{"formula": "ordered Hf₀.₅Ti₀.₅B", "sg": "P4/mmm, tetragonal", "xc": "r²SCAN", "resistivity times mean free path, ρλ (mean over directions) [10⁻¹⁶ Ω m²]": 6.645, "resistivity times mean free path, ρλ (in the basal plane) [10⁻¹⁶ Ω m²]": 6.692, "resistivity times mean free path, ρλ (along c) [10⁻¹⁶ Ω m²]": 6.552, "Poisson's ratio (Hill average)": 0.281, "longitudinal speed of sound in a polycrystal [km/s]": 6.038, "transverse speed of sound in a polycrystal [km/s]": 3.333}
{"formula": "NiAs-type ScTe", "sg": "P63/mmc", "xc": "GGA-PBEsol", "resistivity times mean free path, ρλ (mean over directions) [10⁻¹⁶ Ω m²]": 17.41, "resistivity times mean free path, ρλ (in the basal plane) [10⁻¹⁶ Ω m²]": 21.82, "resistivity times mean free path, ρλ (along c) [10⁻¹⁶ Ω m²]": 12.40, "Poisson's ratio (Hill average)": 0.282, "longitudinal speed of sound in a polycrystal [km/s]": 4.504, "transverse speed of sound in a polycrystal [km/s]": 2.483}
{"formula": "IrCuAl₂", "sg": "P4/mmm, tetragonal", "xc": "GGA-PBEsol", "resistivity times mean free path, ρλ (mean over directions) [10⁻¹⁶ Ω m²]": 12.61, "resistivity times mean free path, ρλ (in the basal plane) [10⁻¹⁶ Ω m²]": 16.80, "resistivity times mean free path, ρλ (along c) [10⁻¹⁶ Ω m²]": 8.407, "Poisson's ratio (Hill average)": 0.302, "longitudinal speed of sound in a polycrystal [km/s]": 5.448, "transverse speed of sound in a polycrystal [km/s]": 2.900}
{"formula": "WSiC₂", "sg": "R3m, rhombohedral", "xc": "GGA-PBEsol", "resistivity times mean free path, ρλ (mean over directions) [10⁻¹⁶ Ω m²]": 15.50, "resistivity times mean free path, ρλ (in the basal plane) [10⁻¹⁶ Ω m²]": 13.22, "resistivity times mean free path, ρλ (along c) [10⁻¹⁶ Ω m²]": 23.68, "Poisson's ratio (Hill average)": 0.289, "longitudinal speed of sound in a polycrystal [km/s]": 6.742, "transverse speed of sound in a polycrystal [km/s]": 3.673}
{"formula": "NbRuCo2", "sg": "P4/mmm", "xc": "GGA-PBEsol", "resistivity times mean free path, ρλ (mean over directions) [10⁻¹⁶ Ω m²]": 6.357, "resistivity times mean free path, ρλ (in the basal plane) [10⁻¹⁶ Ω m²]": 6.888, "resistivity times mean free path, ρλ (along c) [10⁻¹⁶ Ω m²]": 5.508, "Poisson's ratio (Hill average)": 0.285, "longitudinal speed of sound in a polycrystal [km/s]": 6.625, "transverse speed of sound in a polycrystal [km/s]": 3.634}
{"formula": "LaCu2", "sg": "P6/mmm", "xc": "GGA-PBEsol", "resistivity times mean free path, ρλ (mean over directions) [10⁻¹⁶ Ω m²]": 10.98, "resistivity times mean free path, ρλ (in the basal plane) [10⁻¹⁶ Ω m²]": 9.510, "resistivity times mean free path, ρλ (along c) [10⁻¹⁶ Ω m²]": 15.88, "Poisson's ratio (Hill average)": 0.378, "longitudinal speed of sound in a polycrystal [km/s]": 3.717, "transverse speed of sound in a polycrystal [km/s]": 1.645}
{"formula": "Mo₂CSi", "sg": "P6̄m2, hexagonal", "xc": "GGA-PBEsol", "resistivity times mean free path, ρλ (mean over directions) [10⁻¹⁶ Ω m²]": 14.39, "resistivity times mean free path, ρλ (in the basal plane) [10⁻¹⁶ Ω m²]": 17.52, "resistivity times mean free path, ρλ (along c) [10⁻¹⁶ Ω m²]": 10.60, "Poisson's ratio (Hill average)": 0.258, "longitudinal speed of sound in a polycrystal [km/s]": 7.873, "transverse speed of sound in a polycrystal [km/s]": 4.495}
{"formula": "Nb₂Si", "sg": "P3̄m1, trigonal", "xc": "GGA-PBEsol", "resistivity times mean free path, ρλ (mean over directions) [10⁻¹⁶ Ω m²]": 11.02, "resistivity times mean free path, ρλ (in the basal plane) [10⁻¹⁶ Ω m²]": 10.14, "resistivity times mean free path, ρλ (along c) [10⁻¹⁶ Ω m²]": 13.35, "Poisson's ratio (Hill average)": 0.377, "longitudinal speed of sound in a polycrystal [km/s]": 5.651, "transverse speed of sound in a polycrystal [km/s]": 2.509}